Simulation summary

Crystal; Symmetry; Functional; Calculated smallest valence-to-conduction band gap at the same k-point [eV]; lab value
bismuth telluride Bi2Te3; C2; GW (G₀W₀@r2SCAN); 0.855; Bi2Te3 (R-3m): smallest direct gap = 0.18 eV